First-principles data

ordered TiSi<sub>0.5</sub>Ge<sub>0.5</sub> [C2/m, monoclinic], As-on-Si substitution, doped with 12.5% arsenic | DFT (r2SCAN) (remark: doubtful: this method may have relaxed the cell to another structure than the given one) | density of states within about 0.4 eV of the Fermi level: 0.531 states/eV per atom
WSSe [Pm, monoclinic], isolated sheet, 4-layer | hybrid DFT (HSE06) (remark: doubtful) | ionization potential: 4.61 eV
HfMoN2 [P-6m2], neutral Hf vacancy, 32-atom cell | RPBE | density of states within about 0.4 eV of the Fermi level: 0.515 states/eV per atom
RhCo [P6<sub>3</sub>/mmc, hexagonal], (10-10) slab, d<sub>slab</sub> = 6.9 Å | DFT-PBE | net magnetic moment: 1.27 μB per atom
Cs<sub>2</sub>SnBr<sub>2</sub>I<sub>4</sub> [I4/mmm, tetragonal], (101) slab, d<sub>slab</sub> = 20.5 Å | vdW-DF2 | electron affinity: 5.28 eV
shandite Ni<sub>3</sub>Sn<sub>2</sub>S<sub>2</sub>, Te-on-S substitution, 1 out of 8 | DFT-PBEsol | lattice constant a: 5.433 Å | lattice constant c: 13.28 Å | change in volume per atom: 2.241 %
ordered Ta<sub>0.4</sub>Nb<sub>0.6</sub>N [P-6m2, hexagonal], neutral missing Nb atom (site 2 of 2), supercell of 40 atoms | AM05 | density of states within about 0.4 eV of the Fermi level: 0.226 states/eV per atom
Cu2FeSnSe4 [I-42m], neutral Sn vacancy, 32-atom cell | DFT-PBEsol (remark: doubtful) | net spin moment of the cell: 0.857 μB
BiSb3Se3Te3, neutral Se vacancy (next to 2 Bi and 4 Sb) in a sheet, 20-atom cell | DFT-PBEsol | height between the outermost atoms: 7.063 Å | mean outward shift of the defect site's first shell of neighbours: -0.123 Å | largest shift of a host atom: 0.210 Å
Li<sub>2</sub>SiO<sub>3</sub> [Cmc2<sub>1</sub>, orthorhombic], (110) slab, d<sub>slab</sub> = 4.7 Å | DFT (r2SCAN) | mean distance to the nearest neighbour: 1.684 Å | distance between the film's outermost nuclei: 4.742 Å | shortest distance between two atoms: 1.573 Å
PdIn<sub>2</sub>, thin film exposing the (010) face, t<sub>film</sub> ≈ 7 Å, surface ∥ parent {100}_tet, Ga replacing the outermost In | WC | calculated band gap: 0.00 eV
Si<sub>7</sub>C [Amm2, orthorhombic], neutral O interstitial, Si-rich limit, 32-atom supercell | SevenNet-l3i5 (machine-learned potential) | formation energy: -3.02 eV
ZrSn<sub>3</sub>S<sub>8</sub> [R-3m, rhombohedral], P-on-S substitution (next to 3 Sn), 1 out of 16 | DFT (r2SCAN) | net spin moment of the cell: 1 μB | largest spin moment on one atom: 0.304 μB
cubic elpasolite Rb<sub>2</sub>KVF<sub>6</sub>, O-on-F substitution, doped with 8.33% oxygen | PW91 (remark: doubtful) | density of states within about 0.4 eV of the Fermi level: 0.219 states/eV per atom | spin polarisation near the Fermi level: 99.99 %
ordered AlSe<sub>0.5</sub>S<sub>0.5</sub> [P-6m2, hexagonal], neutral S antisite on the Al site (next to 1 Al and 3 Se), supercell of 72 atoms | PBE+D3(BJ) | mean outward shift of the defect site's first shell of neighbours: 0.041 Å | largest shift of a host atom: 0.559 Å
Ga<sub>2</sub>Te<sub>3</sub> [Cc, monoclinic], (010) slab, d<sub>slab</sub> = 6.4 Å | PBE+D3 (remark: doubtful: it includes the strain energy of another functional's geometry) | surface energy: 0.44 J/m²
ordered In<sub>0.25</sub>Ga<sub>0.75</sub>Sb [P-43m, cubic] | LDA (VWN) (remark: doubtful: it includes the strain energy of another functional's geometry) | energy of mixing from InSb and GaSb in the F-43m structure: 13.08 meV/atom
WP, thin film exposing the (11-20) face, ~10 Å thick | optB88-vdW | work function: 5.03 eV
ordered SnS<sub>1.5</sub>Se<sub>0.5</sub> [Pmn2<sub>1</sub>, orthorhombic] | DFT (LDA) | volume: 22.5 Å³ per atom
ordered In<sub>0.5</sub>Al<sub>0.5</sub>N [P3m1, trigonal] | PBEsol+D3(BJ) | calculated band gap: 1.04 eV [experimental value: In0.5Al0.5N (alloy, wurtzite, P63mc): optical gap = 2.56 eV (film, sputtered on sapphire, degenerate n-type 10^20-10^21 cm-3, Burstein-Moss shifted)]
HfSnSe<sub>4</sub> [P2/m, monoclinic] | PBE+D3(BJ) | volume: 25.2 Å³ per atom
YCBr [C2/m, monoclinic] | PBE+D3(BJ) | mean spacing of the layers: 9.743 Å
Pb<sub>3</sub>S<sub>2</sub>Se [Immm, orthorhombic] | DFT-PBEsol | lattice constant a: 4.219 Å | lattice constant b: 5.977 Å | lattice constant c: 12.66 Å | density: 7.954 g/cm³ | mean distance to the nearest neighbour: 2.955 Å | shortest distance between two atoms: 2.943 Å
wurtzite AlN [P63mc], neutral N vacancy, under +2.4% of biaxial strain in the (0001) plane, 48-atom cell, N-rich | DFT (r2SCAN) (remark: doubtful: it includes the strain energy of another functional's geometry) | formation energy: 6.68 eV